First-principles data

Q: What does detailed balance with unit sticking on r2SCAN+rVV10//rev-vdW-DF2 give for TiCpCl3 adsorbed on N/Ti-terminated TiN(100) (remark: the same calculation in rev-vdW-DF2 missed its lab check on binding energies)?
A: The log10 of the rate constant for desorption in s⁻¹ at 200 °C is -9.5, the log10 of the rate constant for desorption in s⁻¹ at 300 °C is -4.9 and the log10 of the rate constant for desorption in s⁻¹ at 400 °C is -1.7.